First-principles data

At the r2SCAN meta-GGA level, Bi4Ti3O12 (space group I4/mmm) (at 2.5 GPa) shows a volume change of -1.726 %.

At the r2SCAN meta-GGA level, hexagonal GaRe2C (space group No. 194) (at 10 GPa) shows a volume change of -3.263 %.

At the r2SCAN+D3(BJ) level, C18H12N2O2 (space group C2) (at 6 GPa) shows a volume change of -20.70 %.

According to DFT (PBEsol), Co2Ag2Cu3 (space group R3m) (at 9 GPa) has a volume change of -4.898 %.

At the r2SCAN meta-GGA level, rhombohedral ZnSnPb5Se7 (space group No. 160) (at 1.5 GPa) shows a volume change of -3.679 %.

According to r2SCAN meta-GGA, trigonal Al9Cu4Ni2 (space group No. 164) (at 5 GPa) has a volume change of -3.576 %.

According to r2SCAN meta-GGA, LaBi (space group P4/mmm) (at 1.5 GPa) has a volume change of -2.568 %.

According to r2SCAN meta-GGA, tetragonal SnCa4Te5 (space group No. 139) (at 6 GPa) has a volume change of -10.91 %.

According to HSE06 hybrid DFT, rhombohedral MgBaSeSO8 (space group No. 146) (at 2.5 GPa) has a volume change of -4.561 %.

According to HSE06+D3, MoSe2 (space group P-6m2) (at 0.5 GPa) has a volume change of -1.544 %.

According to r2SCAN meta-GGA, tetragonal NiMn4Ta5 (space group No. 123) (at 8 GPa) has a volume change of -3.005 %.

At the r2SCAN meta-GGA level, tetragonal InPd7 (space group No. 139) (at 2.5 GPa) shows a volume change of -1.368 %.

According to r2SCAN meta-GGA, tetragonal CrLi2NaO4 (space group No. 121) (at 10 GPa) has a volume change of -14.13 %.

At the r2SCAN meta-GGA level, hexagonal Sc2S (space group No. 186) (at 2 GPa) shows a volume change of -2.390 %.

At the r2SCAN meta-GGA level, rhombohedral MgSn2Pb2S5 (space group No. 160) (at 6 GPa) shows a volume change of -7.956 %.

According to HSE06+D3, orthorhombic carbon dioxide (CO2) (space group No. 60) (at 3 GPa) (remark: doubtful: two programs disagree under rVV10) has a volume change of -19.66 %.

According to r2SCAN meta-GGA, AgAuNiSn (space group P3m1) (at 2.5 GPa) has a volume change of -2.727 %.

At the r2SCAN meta-GGA level, LaZn3Al (space group I4mm) (at 4 GPa) shows a volume change of -4.624 %.

At the r2SCAN meta-GGA level, Hf2Mn3Ga (space group R-3m) (at 5 GPa) shows a volume change of -2.393 %.

According to r2SCAN+D3(BJ), C28H24N2O4S4 (space group P-1) (at 2 GPa) (remark: doubtful: two programs disagree under rVV10) has a volume change of -9.739 %.

According to r2SCAN meta-GGA, Ti5Co3 (space group P4/mmm) (at 9 GPa) has a volume change of -5.516 %.

According to r2SCAN meta-GGA, rhombohedral In5N2P2Sb (space group No. 160) (at 2 GPa) has a volume change of -2.572 %.

At the r2SCAN meta-GGA level, rhombohedral Cu2Pt3Rh2 (space group No. 160) (at 16 GPa) shows a volume change of -5.629 %.

According to HSE06+D3, tetragonal carbon diselenide (CSe2) (space group No. 136) (at 1.5 GPa) has a volume change of -22.63 %.